First-principles data

| formula | space group | case | theory | remark | result | measured |
|---|---|---|---|---|---|---|
| Na2HfF6 | P-31m | - | PBEsol | - | isotropic shear modulus μ (Hill approximation) 23.57 GPa; VRH Young's modulus 60.16 GPa; stiffness matrix element C11 67.01 GPa; stiffness matrix element C12 26.36 GPa; stiffness matrix element C13 36.89 GPa; stiffness matrix element C33 71.57 GPa | - |
| tetragonal Ca2Pd3AgIn4 | P-4m2, No. 115 | - | MACE-MPA-0 (machine-learned potential) | - | incompressibility 55 GPa | - |
| rhombohedral Mn2SbBi | R-3m, No. 166 | on the lattice of Sc2SbBi | optB88-vdW | - | mean density of states in a window of roughly ±0.2 eV centred on E_F 0.416 states/eV per atom; mean carrier speed at the Fermi energy 6.638 10⁵ m/s; near-E_F spin polarization 38.02 %; maximum site-projected spin moment 3.944 μB | - |
| H4MnAs3NS6 | R3 | +2.25% biaxial strain in the (0001) plane | TASK | - | magnetization M 0.33 μB/atom | - |
| tetragonal Ta4Pt5 | I4/mmm, No. 139 | - | r2SCAN | - | mean density of states in a window of roughly ±0.2 eV centred on E_F 0.901 states/eV per atom | - |
| orthorhombic NiPdSe2 | Pnnm, No. 58 | - | PBEsol | - | mean density of states in a window of roughly ±0.2 eV centred on E_F 0.559 states/eV per atom | - |
| trigonal Hf4NbS8Te2 | P3m1, No. 156 | -1% uniaxial strain along [11-20] | r2SCAN+rVV10 | - | atomic volume 23.2 Å^3/atom | - |
| tetragonal HfFeNiSi2 | I-4m2, No. 119 | - | PBEsol | - | a 3.699 Å; c-axis lattice parameter 9.610 Å; ρ_calc 8.819 g/cm^3; average nearest-neighbor distance ⟨d_NN⟩ 2.357 Å | - |
| tetragonal CdB2O4 (cadmium metaborate) | I4/m, No. 87 | -2.4% uniaxial strain along [001] | HSE06 | - | atomic volume 10.3 Å^3/atom | - |
| rhombohedral Hf3Ti2O10 | R-3m, No. 166 | - | PET-OMat-S (machine-learned potential) | without LO-TO splitting | highest phonon wavenumber at q = 0 (without LO–TO splitting) 635 1/cm | - |
| triclinic ZnGa2S2TeSe | P1, No. 1 | - | rMS-RPBEl | - | hole effective mass m_h* harmonically averaged over directions 0.390 m0; median of the optical transition energies 5.311 eV | - |
| Zr2FePd | P4/mmm | spins 120° spiral | LDA | doubtful | maximum site-projected spin moment 0.000 μB; total energy with respect to the ferromagnetically initialised state 15.42 meV per Fe atom | - |
| tetragonal CsGeN | P4/nmm, No. 129 | - | WC | - | hole effective mass m_h* harmonically averaged over directions 2.218 m0 | - |
| tetragonal Sc2FeAl4Ga2 | I4/mmm, No. 139 | - | r2SCAN | - | stiffness matrix element C33 189.4 GPa; stiffness matrix element C44 41.65 GPa; Voigt-Reuss-Hill Poisson ratio ν_VRH 0.255; v_L (polycrystal) 6.323 km/s; polycrystalline transverse sound velocity 3.625 km/s; Debye characteristic temperature from elastic data 464.8 K | - |
| rhombohedral MnNiF6 | R-3, No. 148 | - | PBEsol+SOC | - | magnetization M 0.62 μB/atom | saturation moment per atom 0.569 μB (LiSbF6 type, 4.2 K, magnetization vs 1/H) |
| BaZnO2 | P3121 | - | DD-RSH-CAM | - | calculated energy band gap 5.23 eV | - |
| rhombohedral Sc4Al3N7 | R3m, No. 160 | - | r2SCAN+rVV10 | doubtful: it includes the strain energy of another functional's geometry | formation enthalpy -1.86 eV/atom | - |
| rhombohedral TiV2CrC4 | R3m, No. 160 | +1.5% biaxial strain in the (0001) plane | GFN1-xTB (tight binding) | - | atomic volume 8.6 Å^3/atom | - |
| EuFCl | P4/nmm | - | PBEsol+SOC | - | magnetization M 2.32 μB/atom | - |
| rhombohedral MgLa2SiO6 | R-3, No. 148 | -1.2% biaxial strain in the (0001) plane | HSE06 | - | atomic volume 10.8 Å^3/atom | - |
| orthorhombic Ba2Si3Ge | Imm2, No. 44 | - | PBEsol | - | formation enthalpy -0.43 eV/atom | - |
| hexagonal ScTiRu | P-62m, No. 189 | - | PBEsol | - | atomic volume 17.3 Å^3/atom | - |
| Sr2NiCuP2 | P-6m2 | - | MS0 | - | atomic volume 20.4 Å^3/atom | - |
| tetragonal TaP (tantalum phosphide) | I4_1md, No. 109 | +0.8% uniaxial strain along [110] | LAK | - | ΔE vs. the undeformed cell 1.311 meV atom⁻¹; applied uniaxial stress (σ > 0 for tension) 3.240 GPa | - |